Simulation summary

compound & space group & case & functional & remark & result \\
\hline
GaLiCs$_2$H$_4$F$_2$ & #12 & +2% strain along [001], no Poisson relaxation & DFT (LDA) & - & conduction-band effective mass 0.55 m0 \\
Ni$_3$PtGeSi$_3$ & #6 & - & DFT-PBEsol & - & formation energy from the elements -0.57 eV per atom \\
ordered K$_{0.5}$Rb$_{0.5}$Au & #225 & -2.4% biaxial (001) strain at constant perpendicular cell length & PBEsol+D3 & without LO-TO splitting & highest phonon wavenumber at q = 0 (without LO–TO splitting) 158 cm⁻¹ \\
ordered Zr$_{0.5}$Ti$_{0.5}$Se$_2$ & #10 & - & DFT (LDA) & - & electronic DOS in a window of about ±0.2 eV centered on the Fermi energy 0.227 states/eV per atom \\
SnMg$_2$SiP$_4$ & #5 & - & MACE-MPA-0 (machine-learned potential) & - & average volume per atom 23.1 Å³/atom \\
intermetallic MnFe & #123 & biaxially strained by -3% in the (100) plane & DFT-PBE & doubtful & electronic DOS in a window of about ±0.2 eV centered on the Fermi energy 1.510 states/eV per atom; average band velocity magnitude at E$_F$ 3.199 10⁵ m/s; E$_{strain}$ 38.60 meV atom⁻¹; average in-plane normal stress (+ tensile, − compressive) -20.63 GPa \\
RuCoNiSi$_6$ (ruthenium cobalt nickel silicide) & #156 & biaxially strained by -1.5% in the (0001) plane & DFT-PBE & - & average volume per atom 13.6 Å³/atom \\
Sn$_2$Pb$_3$Si$_3$ (tin lead silicide) & #156 & - & MACE-MPA-0 (machine-learned potential) & - & average volume per atom 31.3 Å³/atom \\